Simulation summary

Compound & Symmetry & Case & Functional & Remark & Result \\
\hline
initially bare Nb(110), after adsorbing 19.6 S per nm² & - & reaction 1/2 S2(g) → S(surface), 0.92 nm² cell & r²SCAN+rVV10 & this method missed its lab check; a rebuilt layer, which a real surface needn't reach & mean energy change of the reaction on going from zero to this coverage -3.33 eV; mean reaction energy between 13.0 nm⁻² and this coverage -2.89 eV \\
gaseous NbCl5(NHMe2) & - & name: pentachloro(dimethylamine)niobium & G0W0@ωB97X-D3(BJ)//ωB97X-D3(BJ) & not checked against measurements & ionisation energy of occupied level 13, counted from the highest, degenerate levels grouped 16.3 eV; ionisation energy of occupied level 14, counted from the highest, degenerate levels grouped 17.0 eV; ionisation energy of occupied level 15, counted from the highest, degenerate levels grouped 18.0 eV; ionisation energy of occupied level 16, counted from the highest, degenerate levels grouped 22.2 eV; ionisation energy of occupied level 17, counted from the highest, degenerate levels grouped 23.9 eV; ionisation energy of occupied level 18, counted from the highest, degenerate levels grouped 24.5 eV \\
4H-SiC & P63mc & Mg on Si's site next to interstitial C, 4H polytype, charge -2, on the Si site with 4 C at 1.88 to 1.89 Å and the C site with 4 Si at 1.88 to 1.90 Å, atom: Mg with 5 C at 2.06 to 2.18 Å, part of the defect & r2SCAN meta-GGA & - & ground-state Bader charge of Mg 1.57 e \\
amorphous ZrSiO4 & - & one Ne atom, at one cell's lowest site, centred 2.81 Å from the nearest atom of the undisturbed glass, closest contact Ne to O 2.83 Å & rev-vdW-DF2 on r²SCAN+rVV10 geometries & not checked against measurements; a learned potential made the glass & energy of solution from the gas phase (negative if energetically favourable) -0.08 eV \\
a shorted capacitor of polar (Pca21) Hf0.5Zr0.5O2 (001) between Ta-ended TaN(111) electrodes & - & 10 cation planes thick, ordered alloy, rock-salt TaN strained to fit the film, abrupt single-domain model, polarization counted from cubic fluorite, at the interface that the polarization points toward & r²SCAN+rVV10 & not checked against measurements; an electrode reconstructed & areal density of O(film)–Ta(electrode) contacts 10.1 per nm²; d$_{min}$(O_film–Ta_electrode) 2.00 angstrom; mean contact distance between the film's oxygen and the electrode's tantalum atoms 2.13 angstrom; areal density of Zr(film)–Ta(electrode) contacts 15.1 per nm²; d$_{min}$(Zr_film–Ta_electrode) 2.90 angstrom; mean contact distance between the film's zirconium and the electrode's tantalum atoms 3.31 angstrom \\
Ga dangling bond (two As and one O neighbours) near the interface of Al$_2$O$_3$ on Ga-terminated GaAs(001) & - & 0.8 Å into the GaAs from interface 1, the upper cation-terminated (001) face of GaAs against Al2O3, total charge 0, reaction: Ga• + H2 → Ga-H + H & r²SCAN+rVV10 & one path at one site in one model; not checked against measurements & reaction energy referenced to isolated reactants, with the products fully separated 1.45 eV \\
fluorinated m-HfO$_2$($\bar{1}$11) with 18.3 F/nm² & - & reaction Hf* + 4 F* → Hf vacancy + HfF4(g) at a top Hf atom (originally bonded to 6 F; already out on the surface, 6.3 Å from its lattice site), rebuilt surface, 1.31 nm² simulation cell & rev-vdW-DF2//r²SCAN+rVV10 & not checked against measurements; the surface has many rebuilt forms, and lower ones may exist; the surface is metastable, as it has a lower form & energy to desorb the etch product 2.02 eV \\
Y & P6$_3$/mmc & cleavage along the (10$\bar{1}$1) plane, cleaved between atomic layers spaced 2.32 Å apart & r2SCAN meta-GGA & not checked against measurements; a lower, probably false magnetic state was set aside & work of cleavage into two relaxed (1×1) surfaces 2.11 J/m^2; unrelaxed cleavage energy (total for both faces) 2.18 J/m^2; critical cleavage stress σ$_c$ for rigid separation 8.80 GPa; opening displacement at peak traction 0.96 angstrom; rigid separation energy per cut bond 0.47 eV \\
Al$_3$Sc (L12, Cu3Au structure type), Σ5 (310)[001] symmetric tilt GB, Mo on Al site & - & optimal segregation site, A = 1.06 nm² per solute atom & r2SCAN meta-GGA & - & closest Mo-Al separation at the solute atom 2.56 angstrom; closest Mo-Sc separation at the solute atom 3.09 angstrom; q$_{Bader}$ of the Mo solute -2.77 e; Mo solute Voronoi volume 15.8 Å³ \\
(101)-oriented alpha-cristobalite SiO$_2$ with 4.9 Q3 Si-OH surface sites per nm² & - & band of the O-H stretch of weakly hydrogen-bonded OH bonded to Mg and Si (one mode per cell) at the reacting site after the step Mg-O-H* + Hf(NMe2)4 → Mg-O-Hf(NMe2)3* + HNMe2 (earlier: MgCp2 binds at O-H and loses Cp as CpH, then H2O replaces the grafted group's Cp with OH, releasing CpH), supercell cross-section 1.6 nm² & DFT (PBEsol) & not checked against measurements; the product may have lower forms; rough, from few k-points & in-plane IR intensity per cell (x + y) 670 km/mol \\
amorphous In-Ga-Zn oxide (In:Ga:Zn = 5:1:3) & - & Ga atom (bonded to 5 O at 1.84 to 1.99 Å), defect-free, quenched sample 5 & HSE06 on r²SCAN geometries & such values missed their lab check; a learned potential made the glass; the sign means little, as η is near 1 & ⁷¹Ga quadrupole coupling C_Q (eQV_zz/h) -11.2 MHz \\
H interstitial in an amorphous In-Ta mixed oxide (In:Ta = 5:1 by moles of metal) & - & charge -1 (hydroxyl), O–In bond lengths 2.12 and 2.12 Å, H to next O 1.58 Å & r2SCAN meta-GGA & a learned potential made the glass; this method's wavenumbers just missed their lab check & harmonic O–H bond-stretching wavenumber 3021 cm^-1; O–H bond length 0.996 angstrom; Bader net charge on hydrogen 0.59 e \\
gas-phase dissociation Mo(CO)5(NMe3) → Mo(CO)5 + NMe3 & - & - & B2GP-PLYP-D3(BJ)//ωB97X-D3(BJ) & not checked against measurements & bond cleavage energy at 0 K 1.52 eV \\
the aqueous cleavage of the Sc-N bond of Sc(OH)F(H2O)-NHSc(OH)2(H2O) (a cluster model of ScN) by F⁻ & - & 3 further explicit waters, etchant at 1 mol/L, a path on which the metal first binds the new group & ωB97M-V/C-PCM//B3LYP-D4 & this method missed its lab check; the change with temperature is unreliable; the metal has fewer neighbors than in many solids, so may react far more easily than its film; the metal may hold too few waters; ωB97M-V's barriers on metals are below measured ones; forms with a further bridge, which can be much lower, were left out & log10 of the pseudo-first-order Eyring rate constant per bond in s⁻¹ at 80 °C and 1 mol/L etchant 5.2 \\
amorphous In-Ga-Zn oxide (In:Ga:Zn = 1:2:1) & - & Ga atom (bonded to 4 O; 3.21 Å from the defect) at interstitial H (charge -1; as H on metal; nearest metals Ga at 1.5 Å, Zn at 2.3 Å, Ga at 3.1 Å, Ga at 3.2 Å and Ga at 3.2 Å) & r2SCAN meta-GGA & such values missed their lab check; a learned potential made the glass; usually not the lowest form at this charge & ⁷¹Ga quadrupole coupling C_Q (eQV_zz/h) 23.7 MHz; η$_Q$ 0.73 \\
clean (010) surface of β-Ga$_2$O$_3$ & - & surface Ga atom (bonded to 3 O, and to O of the adsorbate; 0.1 Å below the adsorbate-free surface's top heavy atom) beside intact adsorbed acetylacetone (enol), at a coverage of 0.73/nm² & r²SCAN+rVV10 & the surface is metastable, as it has a lower form; at best metastable, as a reacted form is lower; a bond of the surface opens & shortest Ga–O bond length 1.76 angstrom; Ga-O bond length (max) 1.87 angstrom; interatomic distance of the Ga-O bond (substrate to adsorbate) 1.88 angstrom \\
pristine surface of amorphous Al$_2$O$_3$ & - & C atom (in CH3; bonded to 3 H, and to Al of the surface) of reacted GaMe3 (split into C2H6Ga (on O) and CH3 (on Al)), at a coverage of 0.90/nm² & r²SCAN ΔSCF on r²SCAN+rVV10 geometries & not checked against measurements; one small patch, and a learned potential made the glass; other products may be lower & E$_B$(C 1s) − E$_B$(C 1s, C bonded to 3 H and Ga in gas-phase GaMe3) -0.78 eV; ΔE$_{IS}$(C 1s) vs. C bonded to 3 H and Ga in gaseous GaMe3 -0.14 eV; final-state relaxation contribution to the C 1s BE shift with respect to the C atom bonded to 3 H and Ga in the gas-phase TMG molecule -0.64 eV \\
H loss from SiH$_2$Cl$_2$* to give SiHCl$_2$* and H* on the Si-terminated (10$\bar{1}$2) facet of NbSi$_2$ already carrying 13.7 Si adatoms per nm² & - & cell cross-section 1.53 nm^2 & RPBE//rev-vdW-DF2 & not checked against measurements; the surface itself rearranges; the layer has a lower arrangement that the search missed & ΔE$_r$ (each adsorbed species calculated separately) -0.98 eV \\
wurtzite GaN co-doped with Mg (4.17% of cation sites) and Ge (4.17% of cation sites) & - & no applied stress, one quasirandom Ga$_{44}$Mg$_2$Ge$_2$N$_{48}$ supercell, single-domain homogeneous reversal by way of the h-BN-type structure & r2SCAN meta-GGA & not checked against measurements & transition-state energy for polarization switching, relative to the initial polar state 475.3 meV per formula unit; energy difference between the reversed and initial states at fixed dopant positions 0.5 meV per formula unit; spontaneous polarisation along c, taken as half the switched charge 133.1 μC/cm2 \\
ordered Mg$_{0.5}$Zn$_{0.5}$O & Pmc2$_1$ & substitutional Ta impurity at the Mg site, ordered compound, μ$_i$ set to the pure elements & HSE06 hybrid DFT & a hybrid suits this metal reservoir poorly; not checked against measurements & defect formation energy at mid-gap -0.67 eV; ground-state defect charge for E$_F$ − E$_V$ = E$_g$/2 3 e; defect formation energy at the valence band maximum (q = +3) -6.47 eV; defect formation energy at the valence band maximum (q = +2) -3.35 eV \\
a shorted capacitor of wurtzite AlN (0001) between Ru(0001) electrodes & - & 8 cation planes thick, hcp Ru strained to fit the film, abrupt single-domain model, with 1 N added for each outermost cation at its top interface & r²SCAN+rVV10 & not checked against measurements & change in mean electron barrier of both interfaces on polarization reversal (P$_{up}$ − P$_{down}$) -0.09 eV; energy difference between the two polarisation directions (upward minus downward) -3.39 J/m^2; top-electrode voltage that equalises the energies of the two polarisation states (to first order) 1.26 V \\
baddeleyite-type HfO$_2$ & - & H-Ti pair (H$_{\mathrm{i}}$–Ti$_{\mathrm{Hf}}$), spin magnetic moments of 0 and 1 μB in charge states -1 and -2, respectively, metastable in charge state -2 & r2SCAN meta-GGA & one charge is never the lowest (negative U); the pair isn't bound at some charges; such energies were too low in their lab check & vertical photoionisation energy for electron release from charge state -2 1.71 eV \\
cubic diamond (C) & - & N-Ge pair (N$_{\mathrm{C}}$–Ge$_{\mathrm{C}}$), charge 0, Cs symmetry, atom: the defect's N, with 2 C and 1 Ge as neighbours & RPBE at r²SCAN's lattice & - & highest single-atom vibrational wavenumber with all other atoms frozen 1035 cm^-1 \\
Ge–Ge bond scission in Ge(GeH$_3$)$_3$-GeH$_3$ (Ge cluster model) by aqueous OH⁻ in the presence of N(CH$_3$)$_4$⁺ & - & with 3 extra waters treated explicitly, 1 mol L⁻¹ preassembled etchant, direct pathway involving no adduct & PBE0-D3(BJ)/SMD//B3LYP-D4 & this method missed its lab check; ωB97M-V's barriers for Ge and SiGe are far above those from measured etch rates & Gibbs free energy of activation ΔG‡ at 25 °C for the greatest climb from the reactants or any previously reached minimum 106.8 kJ/mol; log10 k (Eyring, per bond, k in s⁻¹, 25 °C, 1 M preassociated etchant) -5.9 \\
Mo adatom on the Si-terminated (112) surface of C11b MoSi$_2$ & - & most stable of the surface-atom displacements tried in the original surface cell & r2SCAN meta-GGA & this method missed its lab check on pure metals' adatoms; a lower path may exist; may depend on the cell's size; uses lower magnetic states in which it wasn't relaxed; this form of the face wouldn't be stable in equilibrium; may not be converged with the cell's size & diffusion activation energy parallel to [11$\bar{1}$], including the defect formation energy, for the stoichiometric crystal at 300 °C 3.78 eV; activation energy Q for diffusion transverse to [11$\bar{1}$], formation plus migration, at exact stoichiometry and 300 °C 3.88 eV \\
atomic Si adsorbed on Ni-terminated δ-Ni2Si(100) (axes b < a < c) precovered with 2.9 PF3 per nm² & - & 1.05 nm² cell & rev-vdW-DF2 & - & shortest Si-Ni distance (adsorbate Si, surface Ni) 2.34 angstrom; shortest bond from adsorbate Si to surface Si 2.60 angstrom \\
Cl-passivated 2×1 Si(100) surface with each dimer atom capped by a single Cl & - & recoil ejection of Si from the surface, outward kick perpendicular to the surface on the Si atom (4 Si-Si surface bonds, 3.15 Å below the top atom), 1.18 nm² supercell at 0 K, one trajectory after 13.44 eV recoil & r²SCAN molecular dynamics & - & potential energy gained by the system at time 5.71 fs 1.55 eV; potential energy gained by the system at time 12.03 fs 4.07 eV; potential energy gained by the system at time 17.96 fs 5.15 eV; potential energy gained by the system at time 25.81 fs 6.47 eV; potential energy gained by the system at time 34.89 fs 7.83 eV; potential energy gained by the system at time 45.49 fs 8.31 eV \\
reaction Ir(EtCp)(chd)* → Ir(EtCp)* + chd* on Ir(111) precovered with 3.7 NH per nm² & - & 1.61 nm² cell, chd: 1,3-cyclohexadiene & harmonic transition-state theory on optB88-vdW//rev-vdW-DF2 & the same calculation in rev-vdW-DF2 missed its lab check on clean surfaces' barriers; the layer has a lower arrangement that the search missed; the search may have missed a lower arrangement of the layer; DFT didn't follow the whole path; may be too fast, as any rise to the separated fragments isn't counted & 200 °C forward rate constant, log10(k/s⁻¹) -1.5; 300 °C forward rate constant, log10(k/s⁻¹) 1.2; 400 °C forward rate constant, log10(k/s⁻¹) 3.1; common logarithm of the reaction probability per surface collision from the gas phase at 300 °C, layer blocking not included -7.1 \\
ZnInGaO$_4$ & R3m & substitutional B impurity at the O site, B_O in an ordered model, O site with 3 Ga / 1 Zn nearest neighbours, defect charge +3, B displaced from the lattice site, interstitial-plus-vacancy-like, phonon–free-carrier scattering omitted, 1×10²⁰ cm⁻³, averaged over crystal directions & r²SCAN + T-matrix and Boltzmann transport & this method missed its lab check on dopants that give free carriers; the defect's scattering is probably a little low; the real, disordered material conducts heat much less well; its structure depends on the supercell's size & κ$_{lat}$(200 K) 20.1 W/m·K; κ$_{lat}$(400 K) 10.8 W/m·K; κ$_{lat}$(600 K) 7.60 W/m·K \\
an extra Zn atom in amorphous La2Si2O7 & - & charge +2, mean over cells' lowest sites & r2SCAN meta-GGA & a learned potential made the glass & Bader partial charge of zinc 1.34 e; total magnetization 0.0 μ_B \\
AlH$_3$ adsorbed on θ-CuAl$_2$(101) (Al/Cu-terminated) & - & - & rev-vdW-DF2 & this method missed its lab check on binding energies & adsorption free energy in the harmonic approximation at 200 °C and 10 Pa -0.37 eV; adsorption free energy in the harmonic approximation at 300 °C and 10 Pa -0.13 eV; adsorption free energy in the harmonic approximation at 400 °C and 10 Pa 0.11 eV \\
amorphous InGaO_x (In/Ga = 1/2) & - & Ga atom (bonded to 4 O; to 5 O without the defect; 1.97 Å from the defect) at an O vacancy with two H 3.5 and 4.1 Å away (charge 0; as two H on metals; the missing O was bonded to 1 In and 2 Ga; the metals nearest to the vacant site are Ga at 2.0 Å, In at 2.0 Å, Ga at 2.3 Å, In at 3.0 Å and In at 3.5 Å) & r2SCAN meta-GGA & such values missed their lab check; a learned potential made the glass & ⁷¹Ga quadrupole coupling C_Q (eQV_zz/h) 31.4 MHz; η$_Q$ 0.24 \\